2D heterostructure In2Se3-tet/TeO2
functional: HSE06 with r2SCAN's spin-orbit shift
calculated energy gap of TeO2: 3.665 eV
calculated energy gap of In2Se3-tet: 1.504 eV

2D heterostructure WSSe/W0.25Mo0.75Te2
functional: HSE06 with r2SCAN's spin-orbit shift
calculated energy gap of W0.25Mo0.75Te2: 1.328 eV
calculated energy gap of WSSe: 1.904 eV

PtTe2 on PdSe2
functional: HSE06 with r2SCAN's spin-orbit shift
calculated energy gap of PdSe2: 2.252 eV
calculated energy gap of PtTe2: 0.646 eV

2D heterostructure PtTe2/PtSe2
functional: HSE06 with r2SCAN's spin-orbit shift
calculated energy gap of PtSe2: 1.741 eV
calculated energy gap of PtTe2: 0.646 eV

2D heterostructure PtSTe/phosphorene
functional: HSE06 with r2SCAN's spin-orbit shift
calculated energy gap of phosphorene: 1.554 eV
calculated energy gap of PtSTe: 1.230 eV

2D heterostructure PtTe2/MoSeTe
functional: HSE06 with r2SCAN's spin-orbit shift
calculated energy gap of MoSeTe: 1.592 eV
calculated energy gap of PtTe2: 0.646 eV

2D heterostructure In2Se3-tet/PtSeTe
functional: HSE06 with r2SCAN's spin-orbit shift
calculated energy gap of PtSeTe: 1.131 eV
calculated energy gap of In2Se3-tet: 1.504 eV

2D heterostructure WTeS/MoSeTe
functional: HSE06 with r2SCAN's spin-orbit shift
calculated energy gap of MoSeTe: 1.592 eV
calculated energy gap of WTeS: 1.649 eV